Calculated properties

Calculations on a (10-10)-oriented δ′-NbN surface [P63/mmc] (10.2 Å thick film) with DFT (PBE) yield a work function of 3.68 eV. As measured, NbN (phase not stated) has a work function of 3.92 eV. With DFT (PBEsol), we obtain for the (100) surface of Li2Mg [Cmcm] (9.8 Å film) a density of states within about 0.4 eV of the Fermi level of 0.536 states/eV per atom. With DFT (PBE), we obtain for TiHf2NbO8 [Pmmm] (remark: doubtful: the run may have ended in a false, metastable or unconverged electronic or spin state) a net moment of 0.00 μB/atom. Calculations on a (110)-oriented vacancy-ordered double perovskite Cs2WCl6 surface [Fm-3m] (7.2 Å thick film) with vdW-DF-C09 yield a work function of 4.01 eV.